Computed values

compound, system, method, result
antipolar orthorhombic (Pbca) Hf0.5Zr0.5O2 with Ti on 6.25% of the cation sites, "clamped to the polar phase's (001) plane at -3% biaxial strain, in its own lowest orientation, one quasi-random Hf15Zr15Ti2O64 cell", r²SCAN+rVV10, mean net Bader charge of Ti 2.35 e; mean net Bader charge of Hf 2.73 e; mean net Bader charge of Zr 2.69 e; mean net Bader charge of O -1.34 e
polar orthorhombic (Pca21) ZrO2 with Ti on 6.25% of the cation sites, "(001) film, -2% biaxial strain, one Zr30Ti2O64 SQS", r²SCAN+rVV10, mean net Bader charge of Ti 2.35 e; mean net Bader charge of Zr 2.69 e; mean net Bader charge of O -1.33 e